First-principles data

Sc₃GeS₂ (#71) / SevenNet-0 (machine-learned potential) / B0: 84 GPa
ordered MoSi₀.₅Ge₁.₅ (#38) / PBEsol / B0: 189 GPa
Cu2InGaO4 (R-3m), 1 + 1 superlattice / SevenNet-0 (machine-learned potential) / B0: 138 GPa
Ti2MgZnGa2 (P-6m2), 1 + 1 superlattice / PET-MAD-S 1.6 (machine-learned potential) / B0: 93 GPa
La2Co2NiPt (Pmna), 2 + 2 superlattice / PET-OMat-S (machine-learned potential) / B0: 89 GPa
Y₆Ga₂CN (#123), (1,1) superlattice / PET-MAD-S 1.6 (machine-learned potential) / B0: 95 GPa
Y₂AuZn (#51) / MACE-MPA-0 (machine-learned potential) / B0: 68 GPa
Al2AsP (P-6m2), 3 + 3 superlattice / GFN1-xTB (tight binding) / B0: 84 GPa
Pd6SeS (C2/m), 2 + 2 superlattice / PET-MAD-S 1.6 (machine-learned potential) / B0: 108 GPa
VRu₃ (#221) / PBEsol / B0: 306 GPa
TiPtSi₂ (#63) / SevenNet-0 (machine-learned potential) (remark: doubtful: it relaxed to a cell whose proportions differ from the given one's by over 8%) / B0: 127 GPa
Ti2In2N (R-3m) / PET-OMat-S (machine-learned potential) / B0: 101 GPa
HfZrNi₂Cu₂Al₂ (#156), (1,1) superlattice / PET-OMat-S (machine-learned potential) / B0: 135 GPa
In₄AlBP₂Bi₄ (#21), (1,1) superlattice / PET-OMAD-S (machine-learned potential) / B0: 49 GPa
Zr₂HfTiSi₄ (#4), (2,2) superlattice / PET-MAD-S 1.6 (machine-learned potential) / B0: 134 GPa
NiCo₃Al₂ (#123) / PET-OMat-S (machine-learned potential) / B0: 174 GPa
Pt₆AgAu (#123), (1,1) superlattice / EAM (force field) / B0: 254 GPa
MgCo2Zn3SnSi (P3m1), 1 + 1 superlattice / MACE-MPA-0 (machine-learned potential) / B0: 118 GPa
Ti₄GaCuZn₆ (#13), (2,2) superlattice / PET-OMat-S (machine-learned potential) / B0: 102 GPa
BaMg₂AuZn (#107) / SevenNet-0 (machine-learned potential) (remark: doubtful: it relaxed to a cell whose proportions differ from the given one's by over 8%) / B0: 34 GPa
ordered Sc₀.₅In₀.₅N (#65), (1,1) superlattice / PET-OMat-S (machine-learned potential) / B0: 119 GPa
Ti₄CdAu (#123), (1,1) superlattice / PET-OMAD-S (machine-learned potential) / B0: 107 GPa
Hf₂NiCu₃Al₂ (#156) / PET-OMat-S (machine-learned potential) / B0: 134 GPa
Rb₂SrCaAsP (#6), (2,2) superlattice / r2SCAN / B0: 22 GPa
ordered PbSe₀.₅S₀.₅ (#129), (2,2) superlattice / LDA / B0: 60 GPa
Au₂InSn (#187), (3,3) superlattice / r2SCAN (remark: doubtful: differences from other cells or methods may come from unequal k-meshes, smearings or other settings) / B0: 86 GPa
PtAlIn (#123), (2,2) superlattice / HSE06 / B0: 121 GPa
ZrNi₂SiGe (#107), (1,1) superlattice / SevenNet-l3i5 (machine-learned potential) / B0: 156 GPa
BaSr₂Mg (#99) / MACE-MPA-0 (machine-learned potential) / B0: 15 GPa
ZnSnTe₂ (#166), (1,1) superlattice / PET-OMat-S (machine-learned potential) / B0: 44 GPa
Ti2Cu3Ag3 (Pmm2), 1 + 1 superlattice / EAM (force field) / B0: 120 GPa
TaIr (P4/mmm) / PET-OMat-S (machine-learned potential) / B0: 261 GPa